First-principles data

Ga9Co13 [C2/m] by r²SCAN → ρλ along the worst axis 21.1 ×10⁻¹⁶ Ω m², spin polarisation of the current 90 %
Mo4Nb2Si5 [Ibam] by r²SCAN → absorption cross section per unit volume of a small sphere in water from 400 to 700 nm 12 μm²/μm³, absorption cross section per unit volume of a small sphere in water from 700 to 1350 nm 5.3 μm²/μm³
Ni2TaTe3 [P21/m] by r²SCAN+rVV10 → unscreened free-carrier plasma energy ħω_p 1.96 eV, minimum Drude plasma frequency over polarization directions 0.65 eV, opaque-surface solar absorptance α_sol 58 %, visible transmittance T_vis at a film thickness of 10 nm 32 %, mean imaginary part of the interband dielectric function from 800 to 2500 nm 11
Pa2BiTl3O9 [P-3m1] by r²SCAN → average electron effective mass 6.50 m0
La3Si2O8Cl [C2/c] by r²SCAN → elastic constant C11 147 GPa, elastic constant C12 72.7 GPa, elastic constant C13 90.1 GPa, elastic constant C22 182 GPa, elastic constant C23 77.0 GPa, elastic constant C33 186 GPa
TiPbLi2O4 [Pmn21] by r²SCAN shifted to the HSE06 gap with spin–orbit coupling → static index of refraction (electronic only) 2.09, ε_inf 4.36, refractive index at a wavelength of 589 nm 2.16, static electronic birefringence 0.037, 589 nm birefringence 0.041, Abbe value 20
YH2Cl [R-3m] by r²SCAN+rVV10 → average electron effective mass 1.00 m0
PdMnLaGe2 [I-4m2] by r²SCAN → incompressibility 100 GPa
Sn3Ba14As12 [R3] by HSE → theoretical Eg^dir 1.56 eV, theoretical band gap with SOC 1.49 eV, theoretical direct band gap with SOC 1.53 eV
Rb5Br2Cl3 [C2/m] by r²SCAN+rVV10 → energy spacing of the two uppermost valence bands 0.01 eV
Sr2Bi2O5 [P21/c] by r²SCAN → incompressibility 58 GPa
MnNi3 [Pmmm] by r²SCAN → imaginary part of the interband dielectric function at 0.5 eV 23, imaginary part of the interband dielectric function at 0.75 eV 27, imaginary part of the interband dielectric function at 1 eV 33, imaginary part of the interband dielectric function at 1.25 eV 31, imaginary part of the interband dielectric function at 1.5 eV 27, imaginary part of the interband dielectric function at 2 eV 23